Crystal; System; Theory; Remark; Result
R-stacked bilayer H-MoTe2 in the AbA BcB configuration; in-plane lattice strained +1% along both axes, site letters run upward, cations lowercase and anions uppercase; HSE06 on r2SCAN+rVV10 geometries; not checked against measurements; "zone-center VBM energy with the top-side vacuum level set to zero -5.196 eV; fraction of the VBM state localized on layer 1 from the bottom 47 %; fraction of the VBM state localized on layer 2 from the bottom 53 %; CBM energy at the K point referenced to the top-surface vacuum level -3.891 eV; fraction of the CBM state localized on layer 1 from the bottom 100 %; fraction of the CBM state localized on layer 2 from the bottom 0.00 %"
2L InSe in the parallel AbbA BccB structure; in-plane lattice strained -1% along both axes, site letters run upward, cations lowercase and anions uppercase; optB86b-vdW; not checked against measurements; "valence band maximum with respect to the top-surface vacuum level -5.874 eV; conduction band edge with respect to the vacuum level above the slab -4.688 eV"
3-monolayer-thick MoS2 film stacked as AbA CaC AbA; stacking written from the bottom layer up, anion sites capitalized; r2SCAN+rVV10; not checked against measurements; "zone-center VBM energy with the top-side vacuum level set to zero -5.619 eV; fraction of the VBM state localized on layer 1 from the bottom 22 %; fraction of the VBM state localized on layer 2 from the bottom 56 %; fraction of the VBM state localized on layer 3 from the bottom 22 %; CBM energy at the K point referenced to the top-surface vacuum level -4.442 eV; fraction of the CBM state localized on layer 1 from the bottom 0.00 %"
5-layer stack of WSe2 in AbA BcB CbC BcB CbC stacking; stacking written from the bottom layer up, anion sites capitalized; rev-vdW-DF2; not checked against measurements; "valence band maximum with respect to the top-surface vacuum level -5.095 eV; conduction band edge with respect to the vacuum level above the slab -4.061 eV"
an antiparallel bilayer of HfSe2 in AbC AcB stacking; under a vertical pressure of 2 GPa, sites lettered from the bottom, anions in capitals; r2SCAN+rVV10; not checked against measurements; "zone-center VBM energy with the top-side vacuum level set to zero -5.831 eV; fraction of the VBM state localized on layer 1 from the bottom 73 %; fraction of the VBM state localized on layer 2 from the bottom 27 %; E_CBM at M w.r.t. the vacuum above the top surface -4.962 eV; fraction of the CBM state localized on layer 1 from the bottom 10 %; fraction of the CBM state localized on layer 2 from the bottom 90 %"
5-layer stack of BN in Ab Bc Cb Ac Cb stacking; stacking written from the bottom layer up, anion sites capitalized; DFT-LDA; not checked against measurements; "valence band maximum with respect to the top-surface vacuum level -5.985 eV; conduction band edge with respect to the vacuum level above the slab -2.008 eV"
a parallel bilayer of MoSe2 in AbA BcB stacking; at -2% biaxial strain, sites lettered from the bottom, anions in capitals; HSE06 on r2SCAN+rVV10 geometries; not checked against measurements; "VBM at K relative to the vacuum level above -5.642 eV; fraction of the VBM state localized on layer 1 from the bottom 0.00 %; fraction of the VBM state localized on layer 2 from the bottom 100 %; conduction band edge Ec at 0.55 of the Γ–K distance from the zone center, relative to the vacuum level on the upper side -3.809 eV; fraction of the CBM state localized on layer 1 from the bottom 56 %; fraction of the CBM state localized on layer 2 from the bottom 44 %"
3-layer stack of α-In2Se3 (fourfold side down) in AbBcA BaAcB AbBcA stacking; stacking written from the bottom layer up, anion sites capitalized; r2SCAN+rVV10; "not checked against measurements; rough, as the gap is nearly or fully closed"; "VBM vs. upper vacuum level (at 0.30 of Γ→M) -6.708 eV; fraction of the VBM state localized on layer 1 from the bottom 0.00 %; fraction of the VBM state localized on layer 2 from the bottom 0.00 %; fraction of the VBM state localized on layer 3 from the bottom 100 %; conduction band minimum at Γ relative to the top vacuum level -6.782 eV; fraction of the CBM state localized on layer 1 from the bottom 0.00 %"
parallel-stacked bilayer WS2 in AbA BcB registry; layers pressed together at 2 GPa, registry given from bottom to top, anions as capital letters; HSE06 on r2SCAN+rVV10 geometries; not checked against measurements; "zone-center VBM energy with the top-side vacuum level set to zero -5.633 eV; fraction of the VBM state localized on layer 1 from the bottom 46 %; fraction of the VBM state localized on layer 2 from the bottom 54 %; CBM energy at the K point referenced to the top-surface vacuum level -3.905 eV; fraction of the CBM state localized on layer 1 from the bottom 100 %; fraction of the CBM state localized on layer 2 from the bottom 0.00 %"
Janus H-MoSTe monolayer (S-Mo-Te, Te facing up) on a single WSe2 layer in AbA BaB registry; atomic planes listed from the bottom, A/B/C for anions, layers strained to share one in-plane unit cell; r2SCAN+rVV10; not checked against measurements; "zone-center VBM energy with the top-side vacuum level set to zero -3.815 eV; fraction of the VBM state localized on layer 1 from the bottom 67 %; fraction of the VBM state localized on layer 2 from the bottom 33 %; conduction band edge Ec at 0.56 of the Γ–K distance from the zone center, relative to the vacuum level on the upper side -3.332 eV; fraction of the CBM state localized on layer 1 from the bottom 2 %; fraction of the CBM state localized on layer 2 from the bottom 98 %"
R-stacked WS2(top)/MoS2(bottom) bilayer in the AbA CaC registry; atomic planes listed from the bottom, A/B/C for anions, layers strained to share one in-plane unit cell; HSE06 on r2SCAN+rVV10 geometries; not checked against measurements; "zone-center VBM energy with the top-side vacuum level set to zero -5.801 eV; fraction of the VBM state localized on layer 1 from the bottom 40 %; fraction of the VBM state localized on layer 2 from the bottom 60 %; CBM energy at the K point referenced to the top-surface vacuum level -4.153 eV; fraction of the CBM state localized on layer 1 from the bottom 100 %; fraction of the CBM state localized on layer 2 from the bottom 0.00 %"
stack of α-In2Se3-type Ga2Se3 (fourfold side up), α-In2Se3-type Ga2Se3 (fourfold side down) and α-In2Se3-type Ga2Se3 (fourfold side down) (bottom to top) in AcBbA BcCaB CaAbC stacking; stacking written from the bottom layer up, anion sites capitalized; DFT-LDA; "not checked against measurements; rough, as the gap is nearly or fully closed"; "valence band maximum with respect to the top-surface vacuum level -6.170 eV; conduction band edge with respect to the vacuum level above the slab -6.185 eV"
bilayer WSe2 on monolayer MoSe2 with the stacking sequence AbA/CaC/AbA; atomic planes listed from the bottom, A/B/C for anions, layers strained to share one in-plane unit cell; DFT-LDA; not checked against measurements; "valence band maximum with respect to the top-surface vacuum level -5.164 eV; conduction band edge with respect to the vacuum level above the slab -4.123 eV"